Computed values

HISS predicts that N on O's site in amorphous InGaZnO4 of low density (4.75 g/cm³) (at an O site originally bonded to Ga at 1.80 Å, Zn at 1.91 Å, Zn at 2.10 Å, Fermi level at the conduction band minimum, against ½N2 and ½O2) (remark: a learned potential made the glass; not checked against measurements, and a related check on crystals missed; a single hole may be bound too weakly; one site in one model) has a ΔEf (charge 0) of 4.54 eV.